DFT results

Formula  System  Functional  Remark  Minimum bond distance r_min(Hf–F) [Å]  d_max(Hf–F) [Å]  Minimum bond distance r_min(Hf–O) [Å]  d_max(Hf–O) [Å]
fluorinated monoclinic HfO2(-111), with 18.3 F per nm²  surface Hf atom (bonded to 4 F and 4 O; 2.2 Å below the adsorbate-free surface's top heavy atom) beside intact adsorbed ZnEt2, coverage 0.76 per nm²  r2SCAN+rVV10  the surface is metastable, as it has a lower form; a bond of the surface opens  1.89  2.24  2.10  2.38